Computed values

- hydroxylated monoclinic ZrO2(-111), with 4.5 bridging OH per nm², Hf atom (in C7H11HfN; bonded to N and 5 C, and to 2 O of the surface) of the adsorbed product of the step O-H* + O-Hf(C5H5)(NMe2)2* → (O)2Hf(C5H5)(NMe2)* + HNMe2 (earlier: HfCp(NMe2)3 binds at O-H and loses NMe2 as HNMe2), coverage 0.75 per nm²: HSE06 ΔSCF on r²SCAN+rVV10 geometries (remark: not checked against measurements; the product may have lower forms; less sure for a transition metal in a compound) ΔE_B(Hf 4f7/2) vs. gas-phase CpHf[N(CH3)2]3 (Hf bonded to 3 N and 5 C) 0.06 eV
- (101) surface of α-cristobalite SiO2 with a single-silanol density of 4.9 nm⁻², Hf atom (in C3H11HfO3Si; bonded to 3 O, and to 2 O of the surface) of the adsorbed product of the step Hf-O-H* + SiMe3(NMe2) → Hf-O-SiMe3* + HNMe2 (earlier: HfCl4 binds at O-H and loses Cl as HCl, then H2O replaces the grafted group's Cl with OH, releasing HCl (three times)), adsorbed at an areal density of 0.61/nm²: r²SCAN ΔSCF on r²SCAN+rVV10 geometries (remark: not checked against measurements; the product may have lower forms; less sure for a transition metal in a compound) Hf 4f7/2 chemical shift referenced to the hafnium atom bonded to 4 Cl in the free HfCl4 molecule -1.66 eV, initial-state contribution to the Hf 4f7/2 core-level shift relative to Hf bonded to 4 Cl in gas-phase HfCl4 -1.40 eV, Hf 4f7/2 core-level shift minus its initial-state part, relative to Hf bonded to 4 Cl in gas-phase HfCl4 -0.26 eV
- bare (-111) surface of monoclinic HfO2, surface Hf atom (bonded to 6 O, and to O of the adsorbate; 1.3 Å below the adsorbate-free surface's top heavy atom; one of 2 alike) beside intact adsorbed acetic acid, adsorbed at an areal density of 0.76/nm²: r²SCAN ΔSCF on r²SCAN+rVV10 geometries (remark: its lab check passed, but had no case like this; at best metastable, as a reacted form is lower; less sure for a transition metal in a compound) Hf 4f7/2 BE shift from the substrate signal 0.04 eV, Hf 4f7/2 XPS shift due to initial-state effects, measured from the substrate's own peak -0.06 eV, final-state (screening) contribution to the Hf 4f7/2 binding energy shift from the substrate line 0.10 eV
- clean Mo(110), Hf atom (in C6H18HfN3; bonded to 3 N, and to 2 Mo of the surface) of the adsorbed product of the step Hf(NMe2)4 → Hf(NMe2)3* + NMe2*, adsorbed at an areal density of 0.89/nm²: PBEsol ΔSCF on r²SCAN+rVV10 geometries (remark: not checked against measurements; the product may have lower forms; less sure for a transition metal in a compound) core-level Hf 4f7/2 binding-energy shift (relative to Hf bonded to 4 N in gaseous Hf(NMe2)4, after adding the adsorbate-free surface's work function) -0.41 eV
- bare amorphous InGaZnO4, Hf atom (bonded to 3 N and 5 C, and to O of the surface) of intact adsorbed HfCp(NMe2)3, coverage 0.86 per nm²: r²SCAN ΔSCF on r²SCAN+rVV10 geometries (remark: not checked against measurements; one small patch, and a learned potential made the glass; less sure for a transition metal in a compound) ΔE_B(Hf 4f7/2) vs. gas-phase CpHf[N(CH3)2]3 (Hf bonded to 3 N and 5 C) 1.39 eV, initial-state part of the Hf 4f7/2 shift (relative to Hf bonded to 3 N and 5 C in gaseous HfCp(NMe2)3) 2.32 eV, final-state (screening) part of the Hf 4f7/2 shift (relative to Hf bonded to 3 N and 5 C in gaseous HfCp(NMe2)3) -0.93 eV
- bare, unpassivated (001) surface of the C54 polymorph of TiSi2, Hf atom (bonded to 4 N, and to 2 Si of the surface) of intact adsorbed Hf(NMe2)4, adsorbed at an areal density of 0.64/nm²: PBEsol ΔSCF on r²SCAN+rVV10 geometries (remark: not checked against measurements; the thin slab distorts; the surface is metastable, as it has a lower form; less sure for a transition metal in a compound) core-level Hf 4f7/2 binding-energy shift (relative to Hf bonded to 4 N in gaseous Hf(NMe2)4, after adding the adsorbate-free surface's work function) -0.89 eV
- clean RuAl(110), Hf atom (bonded to 4 Cl, and to Al of the surface) of intact adsorbed HfCl4, adsorbed at an areal density of 1.00/nm²: PBEsol ΔSCF on r²SCAN+rVV10 geometries (remark: not checked against measurements; at best metastable, as a reacted form is lower; less sure for a transition metal in a compound) Hf 4f7/2 chemical shift from hafnium bonded to 4 Cl in the free HfCl4 molecule, vacuum-referenced by adding the adsorbate-free surface's work function -3.69 eV
- β-Si3N4(0001) surface with 6.0 NH2 and 6.0 NH groups per nm², Hf atom (bonded to 4 O, and to N of the surface) of intact adsorbed Hf(OiPr)4, adsorbed at an areal density of 0.67/nm²: PBEsol ΔSCF on r²SCAN+rVV10 geometries (remark: not checked against measurements; less sure for a transition metal in a compound) core-level Hf 4f7/2 binding-energy shift (relative to Hf bonded to 4 O in gaseous Hf(OiPr)4) -1.17 eV